DFT results

AlIn3PAs3 (#160) was studied in DFT (LDA), where its theoretical band-gap energy equals 0.28 eV.
Sc2Se2Te (#119) was studied in RPBE, where its theoretical band-gap energy equals 0.29 eV.
Within DFT-PBE, Zn3Cd2Se4Te (#44) ((001) biaxial strain, ε = -1.5%) is found to have a theoretical band-gap energy of 0.41 eV.
Within DFT-PBE, ScYAl2N4 (P2/m) (on the lattice of ScInAl2N4) is found to have a theoretical band-gap energy of 0.53 eV.
InAlNSb (Pmm2) was studied in DFT-PBEsol, where its theoretical band-gap energy equals 0.00 eV.
Within WC, aluminum phosphide (#187) is found to have a theoretical band-gap energy of 0.00 eV. In experiments on AlP (phase not stated), the band gap is 2.45 eV (approximate).
Within DFT-r2SCAN, AlCuNiRu (#99) (uniaxial strain ε = -1% along [001]) is found to have a theoretical band-gap energy of 0.00 eV.
Within PBE+D3(BJ), ordered AlP0.5As0.5 (#160) ((0001) biaxial strain, ε = +3.6%) is found to have a theoretical band-gap energy of 1.37 eV.